When tetragonal HfZr3O8 [No. 121] is calculated with DFT (PBEsol), the unit-cell edge length a is 5.056 Å and the length of lattice vector c is 10.32 Å.
We ran DFT (PBEsol) on trigonal CaMn2P2 [No. 164] and found that its unit-cell edge length a is 3.730 Å, its length of lattice vector c is 6.693 Å, its ρ_calc is 4.364 g/cc, its mean nearest-neighbor separation is 2.357 Å and its minimum interatomic distance is 2.229 Å.
When Zn_{Mg} in rhombohedral MgCdTe2 [No. 160] (-2% biaxial strain in the (0001) plane (cubic {111}), 1 in 7 substituted) is calculated with DFT (PBEsol), the unit-cell edge length a is 4.487 Å, the length of lattice vector c is 22.55 Å, the mean distance between the dopant and its 4 nearest neighbours is 2.637 Å and the relative change in volume per atom is -0.790 %.
When rhombohedral Y2PtPdBi2 [No. 160] is calculated with DFT (PBEsol), the unit-cell edge length a is 4.692 Å, the length of lattice vector c is 22.95 Å, the ρ_calc is 10.22 g/cc, the mean nearest-neighbor separation is 2.862 Å and the minimum interatomic distance is 2.853 Å.
When Ge_{In} in cubic InGa3Sb4 [No. 215] (1 of 4 replaced) is calculated with r2SCAN meta-GGA, the unit-cell edge length a is 6.236 Å, the mean distance between the dopant and its 4 nearest neighbours is 2.707 Å and the relative change in volume per atom is -0.336 %.
We ran DFT (PBE) on Si_{C} (site 5 of 5) in monoclinic Al4HfZrC5 [No. 8] (1 of 15 replaced) and found that its unit-cell edge length a is 5.859 Å, its unit-cell parameter b is 3.382 Å, its length of lattice vector c is 13.91 Å, its mean distance between the dopant and its 6 nearest neighbours is 2.536 Å and its relative change in volume per atom is 3.026 %.
When Ge_{Ga} (site 1 of 2) in orthorhombic In2Ga3As5 [No. 22] (1 of 9 replaced) is calculated with DFT (PBEsol), the unit-cell edge length a is 5.843 Å, the unit-cell parameter b is 5.843 Å, the length of lattice vector c is 29.34 Å, the mean distance between the dopant and its 4 nearest neighbours is 2.521 Å and the relative change in volume per atom is 1.002 %.
When Ag_{Pb} in tetragonal perovskite PTO (16.7% Ag substitution) is calculated with DFT (PBE), the unit-cell edge length a is 3.807 Å, the length of lattice vector c is 4.790 Å, the mean distance between the dopant and its 4 nearest neighbours is 2.594 Å and the relative change in volume per atom is -1.216 %.
Measurements on CuI (F-43m) find a = 6.05 Å (zincblende, 298 K). When γ-copper iodide [No. 216] is calculated with r2SCAN meta-GGA, the unit-cell edge length a is 6.019 Å.
When trigonal Sc2Ga3AlN6 [No. 156] is calculated with DFT (PBEsol), the unit-cell edge length a is 3.045 Å and the length of lattice vector c is 14.70 Å.
We ran DFT (PBE) on orthorhombic GeSnO4 [No. 65] and found that its unit-cell edge length a is 6.527 Å, its unit-cell parameter b is 6.645 Å, its length of lattice vector c is 3.087 Å, its ρ_calc is 6.334 g/cc, its mean nearest-neighbor separation is 1.952 Å and its minimum interatomic distance is 1.909 Å.
We ran DFT (PBEsol) on trigonal AlGa3N2P2 [No. 156] (ε_biaxial = +2.4%, strain plane (0001)) and found that its unit-cell edge length a is 3.585 Å and its length of lattice vector c is 11.52 Å.
When S_{P} (8-fold site) in monoclinic Sr3P4 [No. 9] (1 of 16 replaced) is calculated with r2SCAN meta-GGA, the unit-cell edge length a is 5.801 Å, the unit-cell parameter b is 17.34 Å, the length of lattice vector c is 7.867 Å, the mean distance between the dopant and its 2 nearest neighbours is 2.543 Å and the relative change in volume per atom is 0.571 %.
We ran DFT (PBE) on Si_{P} (site 4 of 5) in triclinic In6P5As [No. 1] (1 of 10 replaced) and found that its unit-cell edge length a is 4.252 Å, its unit-cell parameter b is 7.306 Å, its length of lattice vector c is 11.30 Å, its mean distance between the dopant and its 4 nearest neighbours is 2.594 Å and its relative change in volume per atom is 0.598 %.
We ran rev-vdW-DF2 on Bi_{Se} (site 1 of 4) in trigonal HfZrSe4 [No. 164] (1 of 24 replaced) and found that its unit-cell edge length a is 3.741 Å, its length of lattice vector c is 24.86 Å, its mean distance between the dopant and its 3 nearest neighbours is 3.036 Å and its relative change in volume per atom is 0.472 %.
When vanadium incorporated on the Mo sublattice in a sheet of MoSSe (1 of 12 replaced) is calculated with DFT (PBE), the unit-cell edge length a is 3.258 Å, the thickness between the outermost atoms is 3.234 Å, the mean distance between the dopant and its 6 nearest neighbours is 2.437 Å and the change in the in-plane area per atom is 0.514 %.